First-principles data

Formula  Space group  Functional  Result
SrPdAuGe2  I-4m2  r2SCAN  width of the hyperbolic frequency range 0.00 eV; ⟨ε$_2$^inter⟩ (800–2500 nm) 17
Ba$_2$CaBi$_2$  Ibam, No. 72  HSE06  calculated E$_g$^dir 1.10 eV; calculated E$_g$ (with SOC) 0.77 eV; calculated lowest direct bandgap including spin-orbit interaction 0.77 eV